Calculated properties

Sc7InS5 (scandium indium sulfide) (space group Cmcm) was studied in DFT-r2SCAN, where its volume equals 19 Å³/atom.

C18H12N2NiS2 (space group P21/c) was studied in r2SCAN+rVV10, where its volume equals 10 Å³/atom.

Within DFT-r2SCAN, In2Ga5 (space group C2/m) is found to have a volume of 21 Å³/atom.

Within DFT-r2SCAN, AgNbF6 (silver niobium fluoride) (space group R-3) is found to have a volume of 16 Å³/atom.

Within r2SCAN+rVV10, Rb8OBr3Cl3 (space group R-3m) is found to have a volume of 39 Å³/atom.

Within DFT-r2SCAN, Ca3Rh4Ge4 (calcium rhodium germanide) (space group I-43m) is found to have a volume of 20 Å³/atom.

Within DFT-r2SCAN, SmTbEr2N4 (samarium terbium erbium nitride) (space group P2/m) is found to have a volume of 15 Å³/atom.

Ti2Mo2Ni intermetallic (space group I4/mmm) was studied in DFT-r2SCAN, where its volume equals 15 Å³/atom.